Simulation summary

Within r2SCAN-D4/SMD//B3LYP-D4, the oxidation of the Si–Ge bond in the SiGe cluster model Si(GeH3)3-GeH3 by HO2⁻ in water (multistep oxidation in 1 M etchant with 3 extra explicit solvent waters) (remark: this method missed its lab check) is found to have a complexation free energy at 25 °C (reactant complex minus separated reactants) of 18.5 kJ mol⁻¹, a Gibbs free energy change at 25 °C from the separated reactants to transition state 1 (Si-O bond-forming step) of 41.7 kJ mol⁻¹, a ΔG(INT) vs. separated reactants (adduct, 25 °C) of 23.4 kJ mol⁻¹, a free energy of the second transition state (formation of the Ge-O bond with cleavage of the Si-Ge and O-O bonds) with respect to the isolated reactants at 25 °C of 27.4 kJ mol⁻¹ and a relative free energy of the product complex (PC) at 25 °C, with the sum of the isolated reactants set to zero of -392.6 kJ mol⁻¹.
the oxidation of the Ge–Si bond in the SiGe cluster model Ge(SiH3)(OH)2-SiH3 by HO2⁻ in water (multistep oxidation in 1 M etchant with 4 extra explicit solvent waters) was studied in LC-ωPBE-D3(BJ)/SMD//B3LYP-D4 (remark: this method missed its lab check), where its complexation free energy at 25 °C (reactant complex minus separated reactants) equals 6.6 kJ mol⁻¹, its Gibbs free energy change at 25 °C from the separated reactants to transition state 1 (Si-O bond-forming step) equals 21.6 kJ mol⁻¹, its G_rel (intermediate, scissile bond intact, 25 °C, zero at separated reactants) equals 15.2 kJ mol⁻¹, its Gibbs energy of the second transition state relative to the separated reactants (Ge-O forms, Ge-Si breaks, O-O breaks and H transfer, 25 °C) equals 47.3 kJ/mol and its relative free energy of the product complex (PC) at 25 °C, with the sum of the isolated reactants set to zero equals -453.4 kJ mol⁻¹.
the wet-etch step in which aqueous F⁻ breaks the Sc-O bond of the Sc2O3 cluster model ScF2(H2O)-OSc(OH)2(H2O) (plus 3 explicit H2O, etchant conc. 1 M, route beginning with attachment of the incoming group to the metal) was studied in ωB97M-V/SMD//B3LYP-D4 (remark: this method missed its lab check; includes the metal's uptake of water; the metal may hold too few waters; forms with a further bridge, which can be much lower, were left out), where its complexation free energy at 25 °C (reactant complex minus separated reactants) equals -62.0 kJ mol⁻¹, its Gibbs free energy change at 25 °C from the separated reactants to transition state 1 (Sc-F bond-forming step) equals -41.6 kJ mol⁻¹, its Gibbs free energy of the intermediate (bond intact, new non-water ligand on the metal) relative to the separated reactants at 25 °C equals -98.2 kJ mol⁻¹, its relative free energy of TS2 at 25 °C (Sc-O cleavage, separated reactants taken as zero) equals -43.4 kJ mol⁻¹ and its relative free energy of the product complex (PC) at 25 °C, with the sum of the isolated reactants set to zero equals -62.9 kJ mol⁻¹.
Within DLPNO-CCSD(T)/CBS//B3LYP-D4 plus ωB97M-V/SMD solvation, the splitting of the Ge-H bond of the SiGe model compound GeH(SiH3)F-H by the F⁻ anion in water (associative attack at 1 molar etchant, with 3 more water molecules included explicitly) (remark: this method missed its lab check) is found to have a complexation free energy at 25 °C (reactant complex minus separated reactants) of 35.5 kJ mol⁻¹, a ΔG_TS1 vs. isolated reactants (Ge–O bond making plus 2 H transfers, T = 25 °C) of 79.0 kJ mol⁻¹, a ΔG(INT) vs. separated reactants (adduct, 25 °C) of 44.7 kJ mol⁻¹, a Gibbs energy of the second transition state relative to the separated reactants (Ge-F forms, Ge-H breaks and 2 H transfers, 25 °C) of 164.3 kJ/mol and a relative free energy of the product complex (PC) at 25 °C, with the sum of the isolated reactants set to zero of 7.4 kJ mol⁻¹.
NH2O⁻-induced Si–O bond scission in Si(CH3)(OH)2–OSiH3 (low-k OSG cluster model) in aqueous solution (associative attack at 1 molar etchant, with 3 more water molecules included explicitly) was studied in LC-ωPBE-D3(BJ)/SMD//B3LYP-D4 (remark: this method missed its lab check), where its complexation free energy at 25 °C (reactant complex minus separated reactants) equals -23.4 kJ mol⁻¹, its Gibbs free energy change at 25 °C from the separated reactants to transition state 1 (Si-O bond-forming step) equals 30.0 kJ mol⁻¹, its ΔG(INT) vs. separated reactants (adduct, 25 °C) equals 18.1 kJ mol⁻¹, its relative free energy of TS2 at 25 °C (Si-O cleavage, separated reactants taken as zero) equals 40.0 kJ mol⁻¹ and its relative free energy of the product complex (PC) at 25 °C, with the sum of the isolated reactants set to zero equals -2.6 kJ mol⁻¹.
Within ωB97M-V/SMD//B3LYP-D4, HF-assisted hydrolysis of the Si-Br bond of Si(SiH3)3-Br (cluster model of halogen-etched Si) in water (associative attack at 1 molar etchant, with 3 more water molecules included explicitly) (remark: this method missed its lab check) is found to have a complexation free energy at 25 °C (reactant complex minus separated reactants) of 28.2 kJ mol⁻¹, a ΔG(INT) vs. separated reactants (adduct, 25 °C) of 24.5 kJ mol⁻¹ and a relative free energy of the product complex (PC) at 25 °C, with the sum of the isolated reactants set to zero of 15.2 kJ mol⁻¹.
Si–Si cleavage through HF-assisted water attack on Si(SiH3)(OH)2-SiH3 (a molecular model of silicon) in aqueous solution (3 more waters included explicitly, 1 mol dm⁻³ etchant, proceeds directly with no adduct) was studied in PBE0-D3(BJ)/SMD//B3LYP-D4 (remark: this method missed its lab check), where its complexation free energy at 25 °C (reactant complex minus separated reactants) equals 18.3 kJ mol⁻¹, its relative Gibbs free energy of transition state 1 at 25 °C (Si–O bond making, Si–Si bond breaking and H transfer, separated reactants = 0) equals 95.5 kJ mol⁻¹, its Gibbs free energy change from the separated reactants to the bond-cleaved intermediate bearing a new group on the central atom at 25 °C equals 90.7 kJ mol⁻¹, its free energy of the second transition state (2 hydrogen transfers) with respect to the isolated reactants at 25 °C equals 88.7 kJ mol⁻¹ and its relative free energy of the product complex (PC) at 25 °C, with the sum of the isolated reactants set to zero equals -72.2 kJ mol⁻¹.
Within PBE0-D3(BJ)/SMD//B3LYP-D4, HF attack on a Ge(OH)3-OGeH3 cluster representing GeO2 with Ge–O bond rupture in aqueous medium (associative attack at 1 molar etchant, with 3 more water molecules included explicitly) (remark: this method missed its lab check) is found to have a complexation free energy at 25 °C (reactant complex minus separated reactants) of 11.7 kJ mol⁻¹, a ΔG_TS1 vs. isolated reactants (Ge–F bond making plus 2 H transfers, T = 25 °C) of 44.9 kJ mol⁻¹, a ΔG(INT1, adduct) at 25 °C relative to separated reactants of 20.1 kJ mol⁻¹, a Gibbs free energy of the second intermediate (adduct) relative to the separated reactants at 25 °C of 12.8 kJ mol⁻¹, a ΔG(separated reactants → Ge-O cleavage TS3) at 25 °C of 26.8 kJ mol⁻¹ and a relative free energy of the product complex (PC) at 25 °C, with the sum of the isolated reactants set to zero of 16.1 kJ mol⁻¹.